First-principles data

At the PBE0-D3(BJ)/SMD//B3LYP-D4 level, the aqueous cleavage of the Si-N bond of Si(OSiH3)2(OH)-NHSiH3 (a cluster model of silicon oxynitride) by F⁻ (3 further explicit waters, etchant at 1 mol/L, associative path) (remark: this method missed its lab check; in ωB97M-V/SMD it lies below a neighboring minimum, so is no barrier from that side) shows a Gibbs free energy change at 25 °C on going from the separated reactants to transition state 4 (breaking of the Si-N bond) of 42.7 kJ mol⁻¹.

At the r2SCAN+rVV10 level, the reaction N-H* + Hf(NMe2)4 → N-Hf(NMe2)3* + HNMe2 (Hf(NMe2)4 = tetrakis(dimethylamido)hafnium) on NH-terminated TiN(111) (a full NH monolayer on the sites of the next N layer) (0.93 nm² cell) (remark: not checked against measurements; includes a surface proton's move) shows an overall reaction energy, separated reactants to separated products of -0.92 eV.

At the transition-state theory on RPBE with PBEsol's prefactor level, an individual Cu adatom on a one-atom-thick Co overlayer lattice-matched to its Cu(111) substrate (remark: not checked against measurements; the added element's arrangement is assumed; only a scale, as the barrier is under 3 kT) shows a jump rate per path along the easiest diffusion direction at 25 °C of 2.9e+11 s⁻¹, a jump rate per path along the easiest diffusion direction at 100 °C of 4.3e+11 s⁻¹, a jump rate per path along the easiest diffusion direction at 250 °C of 6.7e+11 s⁻¹ and a jump rate per path along the easiest diffusion direction at 400 °C of 8.6e+11 s⁻¹.

At the PBEsol on r2SCAN geometries level, the twin lamella three spacings thick on (111) in Ru (Fm-3m) (both faces together) (remark: not checked against measurements) shows a planar fault energy of -518 mJ/m².

At the PBE0-D3(BJ) level, the gas-phase reaction [Y(NCO)3]2 → 2 Y(NCO)3 (remark: not checked against measurements; the dimer is a loose pair) shows a dissociation enthalpy at 298 K of 224.0 kJ mol⁻¹ and a ΔS of reaction at T = 298 K and p = 1 bar of 188 J/(mol K).

At the DFT (r2SCAN) level, substitutional C (Si site) at the (011) twin boundary of NiSi in the MnP structure (3.01 solute atoms per nm²) shows a smallest distance between an carbon atom and any nickel atom of 1.95 Å, a QTAIM (Bader) atomic charge of the C solute of -0.74 e and an expansion normal to the boundary relative to the clean boundary of -0.15 Å.

According to DFT (r2SCAN), a free-standing 3.02 nm thick (111) film of W (Im-3m) (33 atomic layers, 300 K, current along [10-1], by projection on atomic spheres) has a proportion of the total ballistic conductance G_bal in atomic plane 1, counting from the top of 4.9 %, a proportion of the total ballistic conductance G_bal in atomic plane 2, counting from the top of 3.0 %, a proportion of the total ballistic conductance G_bal in atomic plane 3, counting from the top of 4.5 %, a proportion of the total ballistic conductance G_bal in atomic plane 4, counting from the top of 2.6 %, a proportion of the total ballistic conductance G_bal in atomic plane 5, counting from the top of 2.1 % and a proportion of the total ballistic conductance G_bal in atomic plane 6, counting from the top of 3.0 %.

According to transition-state theory on optB88-vdW//r2SCAN+rVV10, the reaction [C5H14NSi]* + CoCp2 → C5H5* + [C5H14NSi]Co(C5H5)* (CoCp2 = bis(cyclopentadienyl)cobalt) at a full inhibitor layer of (dimethylamino)trimethylsilane (bound by SiMe3(NMe2) → SiC5H14N* + ½ H2; 2.0 per nm²) on bare (0001) face of cobalt (1.47 nm² cell, gas at 10 Pa) (remark: not checked against measurements; from a constrained structure, not a true saddle; its electronic state is in doubt; with estimated vibrations) has a log10 of the forward rate constant from the adsorbed state (s⁻¹) at 250 °C of -13.9.

At the harmonic transition-state theory on optB88-vdW//rev-vdW-DF2 level, the reaction SiCH3* + H* → CH4* + Si* on Ru/Si-terminated CsCl-type RuSi(110) (remark: the same calculation in rev-vdW-DF2 missed its lab check on barriers) shows a log10 k_fwd (s⁻¹ per site, unit coverages) at 200 °C of -13.2, a log10 k_fwd (s⁻¹ per site, unit coverages) at 300 °C of -8.6, a log10 k_fwd (s⁻¹ per site, unit coverages) at 400 °C of -5.4 and a log10 of the reverse reaction rate per site in s⁻¹ at unit coverages and 300 °C of -6.5.

According to hybrid DFT (HSE06), a fluorine interstitial defect in GaInO4Zn (P2/m) (Ga and Zn ordered in rows, charge 0, spin 1/2, about Cs symmetry, nucleus: O with 1 Ga at 1.90 Å and 2 Zn at 1.99 Å, 2.22 Å from the atom with the most spin) has a l = 1 component of the spin population in the atom's PAW sphere of 0.349 electrons.

According to ωB97M-V//ωB97X-D3(BJ), the gas-phase dissociative ionization e⁻ + InH2(hmds) → InH(hmds)⁺ + H + 2 e⁻ (hmds: bis(trimethylsilyl)amido) (remark: not checked against measurements) has a minimum energy thermochemically required for the reaction at 0 K of 8.90 eV.

According to LAK on r2SCAN geometries, an In atom (bonded to 6 O; 3.87 Å from the defect) at interstitial H (charge -1; as a hydroxyl; nearest metals In at 2.6 Å, In at 2.6 Å, In at 3.2 Å, Ga at 3.3 Å and Zn at 3.7 Å) in amorphous phase of In-Ga-Zn-O with 3:1:1 cation stoichiometry (remark: such values missed their lab check, which had only other elements; a learned potential made the glass; metals trap two of the electrons, and in HSE06 such forms are almost never as stable as charge +1) has a ¹¹⁵In NQCC (C_Q) of -197 MHz.

At the CCSD(T)//ωB97X-D3(BJ) level, dissociative ionization of gaseous CH2SH by electron impact to give CH2 + SH⁺ + 2 e⁻ (parent molecule: sulfanylmethyl radical) (remark: not checked against measurements) shows a minimum energy thermochemically required for the reaction at 0 K of 14.12 eV.

At the RPBE level, interfacial Co in the Ir(111)/Ti-TiN(111) coincidence interface (Ti-terminated TiN) (one solute atom per 1.02 nm², matched at 16:13 surface cells, rotated by 13.9°, TiN strained by 0.8% and 0.8%) (remark: not checked against measurements; an idealized interface, with no sites tried inside the TiN) shows an E_seg,min (from a bulk Ir substitutional site, negative if bound) of -0.13 eV.

According to harmonic transition-state theory on optB88-vdW//rev-vdW-DF2, the MoO(NH2)Cl3(a) + H(a) → MoO(NH2)Cl2(a) + HCl(a) step on a β-Mo2N(001) slab with both Mo and N in the terminating layer (remark: the same calculation in rev-vdW-DF2 missed its lab check on barriers; close to its periodic image, so may depend on the cell's size; probably too high; only an estimate, as no saddle converged) has a log10 k_fwd (s⁻¹ per site, unit coverages) at 200 °C of 0.0, a log10 k_fwd (s⁻¹ per site, unit coverages) at 300 °C of 2.6, a log10 k_fwd (s⁻¹ per site, unit coverages) at 400 °C of 4.4 and a log10 of the reverse reaction rate per site in s⁻¹ at unit coverages and 300 °C of 11.4.

According to PBEsol + Landauer transport, the Σ3 (11-1)/(-1-15)[1-10] asymmetric tilt grain boundary in bcc Mo (remark: the same calculation in r2SCAN missed its lab check) has a resistance-area product of 0.736 fΩ m², a mean reflection coefficient for electrons arriving from the (11-1) grain of 47.8 %, a mean reflection coefficient for electrons arriving from the (-1-15) grain of 48.6 % and a conductance per area from the Landauer formula of 0.6544 ×10¹⁵ S/m².

At the r2SCAN+rVV10 level, SiMe3(OH) adsorbed on fluorinated monoclinic HfO2(-111), with 18.3 F per nm² (coverage 0.76 per nm², intact) (remark: the surface is metastable, as it has a lower form; a bond of the surface opens) shows a deformation energy of the substrate of 0.79 eV, an adsorbate deformation energy of 0.22 eV, an E_int between the deformed adsorbate and surface of -2.53 eV and an E_ads,nl (nonlocal dispersion part of the adsorption energy) of -0.42 eV.

According to RPBE, AlN (P63mc) (wurtzite structure, under a constant hydrostatic pressure of 8 GPa, in tension along [2-1-10], other stresses relaxed, stress and strain counted from the hydrostatic state) has a true axial stress σ_t under 15% tensile strain of 30.3 GPa, a true axial stress σ_t under 15.6% tensile strain of 30.1 GPa and a true axial stress σ_t under 15.9% tensile strain of 30.1 GPa.

According to hybrid DFT (HSE06), substitutional lanthanum on the molybdenum site in rhombohedral MoS2 (with the pure elements as reservoirs) (remark: a hybrid suits this metal reservoir poorly; not checked against measurements) has an E_form (E_F at midgap) of 2.09 eV, a most stable charge state with the Fermi level at midgap of -2 e, a ΔE_f(q = -2) with the Fermi energy at the VBM of 3.42 eV and a ΔE_f(q = -3) with the Fermi energy at the VBM of 4.50 eV.

At the PBEsol on HSE06 geometries level, an oxygen interstitial defect paired with a vacancy on the silicon sublattice in beta-N4Si3 (P63/m) (charge +3, spin 1/2, about C1 symmetry, nucleus: N with 1 O at 1.41 Å and 2 Si at 1.72 to 1.74 Å, 2.26 Å from the atom with the most spin) shows an isotropic hyperfine parameter A_iso of ¹⁴N of 6.33 MHz, an axial part b of the ¹⁴N hyperfine interaction (A∥ = a_iso + 2b) of 1.22 MHz, a C_Q(¹⁴N) of 7.38 MHz and an integrated spin magnetization in the atom's Voronoi volume of 0.016 electrons.

At the r2SCAN+rVV10 level, wurtzite-type AlN with calcium substituted on 8.33% and hafnium on 8.33% of the cation sites (stress-free, one quasi-random Al40Ca4Hf4N48 cell, single domain) (remark: this method missed its lab check) shows a piezoelectric tensor component d33 of 8.9 pm/V, a piezoelectric tensor component d31 of -3.6 pm/V, a piezoelectric tensor component d15 of -3.4 pm/V and a d33,f with in-plane substrate clamping, along c of 5.96 pm/V.

According to ωB97X-D3(BJ), gaseous Mo(PH3)⁻ (sextet, anion of: (phosphine)molybdenum) (remark: the ion is at best metastable) has a zero-point vibrational energy (ZPVE) of 0.676 eV, a harmonic frequency of the softest vibrational mode of 188 cm^-1 and a largest harmonic wavenumber of 2375 cm^-1.

At the scalar-relativistic r2SCAN level, the isolated neutral I–Ta diatomic system (lowest electronic state found, relative to the separate atoms) (remark: not checked against measurements; lacks spin-orbit coupling, which matters here) shows a two-body interaction energy at 1.8 Å separation of 9.325 eV, a two-body interaction energy at 2 Å separation of 1.854 eV, a two-body interaction energy at 2.2 Å separation of -1.654 eV and a two-body interaction energy at 2.4 Å separation of -3.097 eV.

At the ωB97M-V//ωB97X-D3(BJ) level, gaseous Al(allyl)3 (name: tris(allyl)aluminium) (remark: not checked against measurements) shows an ionisation energy (vertical) of 8.28 eV, an adiabatic ionization potential with rearrangement of the cation of 7.64 eV, an electron affinity (adiabatic, anion rearranged) of 0.27 eV and an anion vertical detachment energy (after anion rearrangement) of 1.32 eV.